Relaxed structures from a DFT study of NH2 adsorbed on bare Si(111), with adatoms and rest atoms (2×2)

They can include metastable forms and reference structures, such as a clean host or a free molecule. Learned potentials proposed many of the starting structures, and made any amorphous part.

A slab (H14NSi75, net moment 1 μB), relaxed in r2SCAN+rVV10 with the first 36 atoms held:
90
Lattice="13.3149 0 0 -6.6574 11.531 0 0 0 27" pbc="T T F"
H 2.221 0.004 5
H 8.894 0.004 5.002
H 5.543 1.939 5.002
H 12.199 1.91 5.002
H 2.236 3.848 5.002
H 8.879 3.847 5
H -1.115 5.782 5.002
H 5.541 5.754 5.002
H -4.421 7.691 5.002
H 2.221 7.691 5
H -1.116 9.598 5.002
H 5.543 9.626 5.002
Si 2.219 0 6.497
Si 8.877 0 6.497
Si -1.11 1.922 6.497
Si 5.548 1.922 6.497
Si 2.219 3.844 6.497
Si 8.877 3.844 6.497
Si -1.11 5.766 6.497
Si 5.548 5.766 6.497
Si -4.438 7.687 6.497
Si 2.219 7.687 6.497
Si -1.11 9.609 6.497
Si 5.548 9.609 6.497
Si 0 0 7.282
Si 6.657 0 7.282
Si 3.329 1.922 7.282
Si 9.986 1.922 7.282
Si 0 3.844 7.282
Si 6.657 3.844 7.282
Si -3.329 5.766 7.282
Si 3.329 5.766 7.282
Si 0 7.687 7.282
Si 6.657 7.687 7.282
Si -3.329 9.609 7.282
Si 3.329 9.609 7.282
Si 0.061 0.006 9.623
Si 3.308 1.883 9.618
Si 9.945 1.985 9.628
Si 6.717 3.845 9.625
Si 9.945 5.704 9.629
Si 3.3 5.819 9.625
Si 0.075 7.684 9.628
Si 3.296 9.543 9.629
Si -3.353 9.667 9.622
Si 6.672 0.004 9.663
Si -0.003 3.856 9.666
Si 6.65 7.675 9.666
Si 11.088 0.001 10.068
Si 4.442 3.852 10.115
Si -2.215 7.682 10.067
Si 4.462 0.007 10.481
Si 1.108 1.942 10.484
Si 7.757 1.916 10.527
Si -2.205 3.843 10.519
Si 1.109 5.754 10.527
Si 7.758 5.775 10.53
Si 4.45 7.685 10.531
Si 1.102 9.621 10.518
Si 7.759 9.593 10.474
Si -2.217 7.675 12.339
Si 4.42 11.53 12.339
Si 4.439 3.849 12.378
Si 4.416 0.026 12.871
Si 1.129 1.931 12.876
Si 7.817 2.048 12.931
Si 10.937 3.85 12.925
Si 7.802 5.627 12.935
Si 1.19 5.876 12.931
Si 4.296 7.652 12.936
Si 1.19 9.481 12.924
Si -5.545 9.625 12.868
Si -1.155 5.85 13.447
Si 8.969 0.007 13.451
Si 12.121 1.83 13.46
Si 5.49 2.068 13.517
Si 2.374 3.874 13.521
Si 5.471 5.639 13.516
Si -4.324 7.645 13.46
Si -1.154 9.5 13.453
Si 5.448 9.691 13.464
Si 2.203 0.007 13.663
Si 8.866 3.84 14.034
Si 2.216 7.681 14.034
Si 11.081 0.001 14.744
Si -2.21 7.675 14.742
Si 4.443 3.849 14.948
N 2.068 0.009 15.39
H 2.35 0.841 15.891
H -4.306 10.715 15.9

A slab (H14NSi75, net moment 1 μB), relaxed in r2SCAN+rVV10 with the first 36 atoms held:
90
Lattice="13.3149 0 0 -6.6574 11.531 0 0 0 27" pbc="T T F"
H 2.221 0.004 5
H 8.894 0.004 5.002
H 5.543 1.939 5.002
H 12.199 1.91 5.002
H 2.236 3.848 5.002
H 8.879 3.847 5
H -1.115 5.782 5.002
H 5.541 5.754 5.002
H -4.421 7.691 5.002
H 2.221 7.691 5
H -1.116 9.598 5.002
H 5.543 9.626 5.002
Si 2.219 0 6.497
Si 8.877 0 6.497
Si -1.11 1.922 6.497
Si 5.548 1.922 6.497
Si 2.219 3.844 6.497
Si 8.877 3.844 6.497
Si -1.11 5.766 6.497
Si 5.548 5.766 6.497
Si -4.438 7.687 6.497
Si 2.219 7.687 6.497
Si -1.11 9.609 6.497
Si 5.548 9.609 6.497
Si 0 0 7.282
Si 6.657 0 7.282
Si 3.329 1.922 7.282
Si 9.986 1.922 7.282
Si 0 3.844 7.282
Si 6.657 3.844 7.282
Si -3.329 5.766 7.282
Si 3.329 5.766 7.282
Si 0 7.687 7.282
Si 6.657 7.687 7.282
Si -3.329 9.609 7.282
Si 3.329 9.609 7.282
Si 3.299 1.853 9.631
Si 9.963 1.983 9.631
Si 6.722 3.854 9.631
Si 9.964 5.728 9.616
Si 3.285 5.829 9.632
Si 0.061 7.689 9.616
Si 3.284 9.549 9.631
Si -3.358 9.663 9.616
Si -6.581 11.525 9.632
Si 0.017 3.849 9.664
Si 6.653 7.705 9.664
Si -0.011 11.512 9.663
Si 4.431 3.845 10.07
Si -2.213 7.697 10.086
Si 4.443 11.525 10.069
Si 1.104 1.934 10.518
Si 7.753 1.898 10.475
Si -2.191 3.857 10.494
Si 1.096 5.763 10.533
Si 7.765 5.796 10.494
Si 4.451 7.689 10.518
Si 1.096 9.615 10.533
Si 7.771 9.596 10.533
Si -2.208 11.523 10.533
Si 4.425 3.846 12.342
Si -2.211 7.702 12.313
Si 4.446 11.52 12.342
Si 1.195 1.795 12.926
Si 7.768 1.924 12.879
Si -2.203 3.885 12.902
Si 7.795 5.8 12.903
Si 1.152 5.898 12.941
Si 4.286 7.698 12.926
Si 1.13 9.47 12.94
Si -5.454 9.712 12.941
Si -2.349 11.48 12.94
Si 12.169 1.808 13.464
Si 5.445 1.998 13.463
Si 8.88 3.85 13.527
Si 2.31 3.856 13.452
Si 5.467 5.677 13.464
Si -1.184 5.971 13.546
Si -4.224 7.725 13.547
Si -1.206 9.442 13.549
Si 5.513 9.695 13.452
Si 2.337 11.48 13.463
Si 2.213 7.69 14.032
Si -4.433 11.527 14.031
Si 4.42 3.844 14.745
Si 4.448 11.515 14.745
Si -2.229 7.67 14.976
N -2.311 7.519 16.68
H -1.48 7.288 17.203
H -2.918 8.129 17.209

A slab (H14NSi75, net moment 1 μB), relaxed in r2SCAN+rVV10 with the first 36 atoms held:
90
Lattice="13.3149 0 0 -6.6574 11.531 0 0 0 27" pbc="T T F"
H 2.221 0.004 5
H 8.894 0.004 5.002
H 5.543 1.939 5.002
H 12.199 1.91 5.002
H 2.236 3.848 5.002
H 8.879 3.847 5
H -1.115 5.782 5.002
H 5.541 5.754 5.002
H -4.421 7.691 5.002
H 2.221 7.691 5
H -1.116 9.598 5.002
H 5.543 9.626 5.002
Si 2.219 0 6.497
Si 8.877 0 6.497
Si -1.11 1.922 6.497
Si 5.548 1.922 6.497
Si 2.219 3.844 6.497
Si 8.877 3.844 6.497
Si -1.11 5.766 6.497
Si 5.548 5.766 6.497
Si -4.438 7.687 6.497
Si 2.219 7.687 6.497
Si -1.11 9.609 6.497
Si 5.548 9.609 6.497
Si 0 0 7.282
Si 6.657 0 7.282
Si 3.329 1.922 7.282
Si 9.986 1.922 7.282
Si 0 3.844 7.282
Si 6.657 3.844 7.282
Si -3.329 5.766 7.282
Si 3.329 5.766 7.282
Si 0 7.687 7.282
Si 6.657 7.687 7.282
Si -3.329 9.609 7.282
Si 3.329 9.609 7.282
Si 0.054 0.014 9.606
Si 3.292 1.883 9.606
Si 9.945 1.982 9.619
Si 6.744 3.869 9.642
Si 9.966 5.736 9.645
Si 3.3 5.833 9.619
Si 0.039 7.691 9.644
Si 3.266 9.548 9.642
Si -3.322 9.6 9.624
Si 6.687 0.002 9.652
Si -0.003 3.851 9.671
Si 6.644 7.664 9.652
Si 4.448 3.855 10.057
Si 4.426 11.529 10.057
Si -2.197 7.652 10.311
Si 4.459 0.005 10.375
Si 7.754 9.596 10.375
Si 1.106 1.931 10.505
Si 7.758 1.92 10.522
Si 11.099 3.836 10.498
Si 1.117 5.76 10.499
Si 4.447 7.696 10.523
Si 7.779 5.803 10.573
Si 1.074 9.619 10.572
Si 4.48 3.877 12.331
Si 4.395 11.515 12.332
Si -2.203 7.665 12.613
Si 4.482 0.026 12.712
Si 7.727 9.585 12.712
Si 1.14 1.875 12.93
Si 7.864 2.08 12.935
Si 10.969 3.813 12.89
Si 1.203 5.861 12.891
Si 4.255 7.686 12.936
Si 7.855 5.746 13.01
Si 1.087 9.525 13.009
Si 5.523 2.055 13.429
Si -1.091 5.736 13.407
Si 5.449 9.699 13.43
Si 8.965 0.009 13.455
Si 12.116 1.802 13.457
Si 2.372 3.863 13.456
Si 5.499 5.696 13.456
Si -4.369 11.415 13.461
Si -4.326 7.815 13.626
Si -1.273 9.579 13.625
Si 8.903 3.885 14.033
Si 2.173 7.686 14.034
Si 4.45 3.852 14.738
Si 4.429 11.527 14.738
N -4.031 10.83 15.212
Si -3.007 9.058 15.437
H -4.896 10.699 15.738
H -3.486 11.514 15.738

A slab (H14NSi75, net moment 1 μB), relaxed in r2SCAN+rVV10 with the first 36 atoms held:
90
Lattice="13.3149 0 0 -6.6574 11.531 0 0 0 27" pbc="T T F"
H 2.221 0.004 5
H 8.894 0.004 5.002
H 5.543 1.939 5.002
H 12.199 1.91 5.002
H 2.236 3.848 5.002
H 8.879 3.847 5
H -1.115 5.782 5.002
H 5.541 5.754 5.002
H -4.421 7.691 5.002
H 2.221 7.691 5
H -1.116 9.598 5.002
H 5.543 9.626 5.002
Si 2.219 0 6.497
Si 8.877 0 6.497
Si -1.11 1.922 6.497
Si 5.548 1.922 6.497
Si 2.219 3.844 6.497
Si 8.877 3.844 6.497
Si -1.11 5.766 6.497
Si 5.548 5.766 6.497
Si -4.438 7.687 6.497
Si 2.219 7.687 6.497
Si -1.11 9.609 6.497
Si 5.548 9.609 6.497
Si 0 0 7.282
Si 6.657 0 7.282
Si 3.329 1.922 7.282
Si 9.986 1.922 7.282
Si 0 3.844 7.282
Si 6.657 3.844 7.282
Si -3.329 5.766 7.282
Si 3.329 5.766 7.282
Si 0 7.687 7.282
Si 6.657 7.687 7.282
Si -3.329 9.609 7.282
Si 3.329 9.609 7.282
Si 0.071 0.006 9.624
Si 3.298 1.857 9.632
Si 9.956 1.992 9.632
Si 6.729 3.844 9.624
Si 9.966 5.721 9.625
Si 3.294 5.826 9.622
Si 0.057 7.69 9.62
Si 3.294 9.554 9.622
Si -3.349 9.66 9.625
Si 6.659 0.006 9.67
Si 0.001 3.843 9.67
Si 6.653 7.69 9.659
Si 11.098 0.003 10.066
Si 4.44 3.845 10.065
Si -2.213 7.69 10.135
Si 1.105 1.934 10.527
Si 7.763 1.915 10.526
Si -2.2 3.855 10.53
Si 1.104 5.756 10.501
Si 7.761 5.782 10.491
Si 4.45 7.69 10.509
Si 1.104 9.624 10.5
Si 7.761 9.598 10.49
Si -2.201 11.526 10.53
Si 11.059 0.025 12.336
Si 4.4 3.832 12.334
Si -2.218 7.694 12.401
Si 1.163 1.787 12.94
Si 7.821 2.064 12.939
Si 10.962 3.86 12.943
Si 7.784 5.649 12.887
Si 1.168 5.885 12.893
Si 4.273 7.694 12.912
Si 1.171 9.498 12.892
Si -5.533 9.737 12.884
Si -2.353 11.526 12.943
Si -4.385 7.694 13.35
Si 2.3 3.841 13.45
Si 5.456 5.672 13.436
Si 5.455 9.714 13.439
Si 8.959 0.011 13.452
Si 12.132 1.829 13.465
Si 5.474 2.026 13.461
Si -1.15 5.878 13.485
Si -1.147 9.509 13.484
Si 8.865 3.882 14.025
Si 2.194 7.691 14.004
Si -4.45 11.5 14.026
Si 4.417 3.856 14.731
Si 4.418 11.527 14.734
N -3.604 7.706 15.103
Si -1.629 7.696 15.098
H -3.924 6.899 15.642
H -3.909 8.538 15.614
